PBEsol predicts that a nanosheet of ZrTiSeO5 (remark: doubtful) has a CBM depth below vacuum of 5.9 eV. RPBE gives Mg substituting for Ti in HfTiSi4 (F222) (1 in 6) an average DOS within approximately ±0.4 eV of the Fermi level of 0.360 states/eV per atom. LDA predicts that In2GaSeS3 (P3m1) (remark: doubtful: it includes the strain energy of another functional's geometry) has a formation enthalpy of -0.5 eV per atom. PBE+D3(BJ) predicts that TiSnS2Se2 (Pm) has a V/N of 22 Å^3/atom. HSE06@PBE predicts that a (10-11)-oriented surface of BaAg2S2 (P-3m1) (13.5 Å film) has a calculated Eg^dir of 1.946 eV. PBE+D3 predicts that a nanosheet of bismuth telluride (R-3m) (2 layers) has a CBM depth below vacuum of 4.3 eV. In the lab, Bi2Te3 (R-3m) shows an electron affinity of 5.2 eV. PBEsol gives HfZr2Ti2N5 (Immm) a mean Ti–neighbor distance (6 nearest neighbors) of 2.191 Å. PBEsol gives a neutral O monovacancy (2-fold site) in thortveitite-type manganese pyrovanadate (33-atom cell, from the pure elements) (remark: doubtful: it includes the strain energy of another functional's geometry) a ΔEf of 4.0 eV. r2SCAN gives a (100)-cut slab of yttrium oxide (about 11 Å thick, with S for the outermost O) a CBM depth below vacuum of 2.9 eV. PBEsol predicts that a (0001)-oriented surface of Fe3Sn (P63/mmc) (4.3 Å film) has a surface formation energy of 1.6 J m-2. HSE06@PBE gives the (0001) surface of ilmenite-type LiNbO3 (R-3) (4.7 Å film) a VBM depth below vacuum of 7.8 eV. PBE gives Pd2TeSe (P-6m2) (remark: doubtful: it includes the strain energy of another functional's geometry) an E_mix (ref. PdSe and PdTe, both P63/mmc) of 16.39 meV atom⁻¹. CHGNet 0.3.0 (machine-learned potential) gives a (010)-oriented surface of NbMnP (Pnma) (7.2 Å film) a surface formation energy of 1.2 J m-2. r2SCAN gives a (110)-oriented surface of sodium sulfide (Fm-3m) (20.3 Å film) a VBM depth below vacuum of 4.8 eV. rSCAN gives the (100) surface of HfO2 (Pca21) (7.8 Å film) a CBM depth below vacuum of 2.9 eV. Experiment gives HfO2 (phase not stated) an electron affinity of 2.5 eV. PBEsol predicts that a (100)-oriented surface of AlBP2 (C2/m) (11.7 Å film) has an average DOS within approximately ±0.2 eV of the Fermi level of 0.217 states/eV per atom.